{"compound": "Ru thermal ALD process CpRu(CO)2Et/NH3 on Ru(10-11)", "system": "doses: 10 Pa for 2 s then 100 Pa for 10 s, with 5 s purges", "method": "a mean-field microkinetic model on rev-vdW-DF2 (worse than guessing on published processes)", "remark": "this model missed its lab check; the model has no sink for the precursor's carbon, so any that stays limits growth; rests on which adsorbates are assumed to crowd each other; the precursor may go on decomposing, so the real window may end far lower; the film may be impure", "low-temperature edge of the ALD window for temperatures scanned from 50 to 400 °C [°C]": 400}